Computed values

DFT-r2SCAN predicts that Hf3NiZn2Al3 (P-62m) has a Drude plasma frequency of 3.04 eV, a root mean square (RMS) electron velocity on the Fermi surface of 4.27 ×10⁵ m/s, a ρ0 × λ of 23.3 ×10⁻¹⁶ Ω m², a lowest Drude plasma frequency of 2.98 eV, a maximum plasma frequency of 3.07 eV and a ρλ product along the best axis of 23.2 ×10⁻¹⁶ Ω m². DFT-r2SCAN predicts that Sc2Pd2Au (C2/c) has a Drude plasma frequency of 3.24 eV, a root mean square (RMS) electron velocity on the Fermi surface of 3.81 ×10⁵ m/s, a ρ0 × λ of 19.0 ×10⁻¹⁶ Ω m², a lowest Drude plasma frequency of 2.39 eV, a maximum plasma frequency of 3.66 eV and a ρλ product along the best axis of 15.4 ×10⁻¹⁶ Ω m². DFT-r2SCAN predicts that Ca8IrGa2 (C2/m) has a Drude plasma frequency of 1.94 eV, a root mean square (RMS) electron velocity on the Fermi surface of 2.39 ×10⁵ m/s, a ρ0 × λ of 33.7 ×10⁻¹⁶ Ω m², a lowest Drude plasma frequency of 1.86 eV, a maximum plasma frequency of 2.06 eV and a ρλ product along the best axis of 30.3 ×10⁻¹⁶ Ω m². DFT-r2SCAN predicts that HoNi4As2 (P42/mnm) has a Drude plasma frequency of 2.83 eV, a root mean square (RMS) electron velocity on the Fermi surface of 2.56 ×10⁵ m/s, a ρ0 × λ of 17.7 ×10⁻¹⁶ Ω m², a lowest Drude plasma frequency of 2.38 eV, a maximum plasma frequency of 3.58 eV and a ρλ product along the best axis of 11.8 ×10⁻¹⁶ Ω m².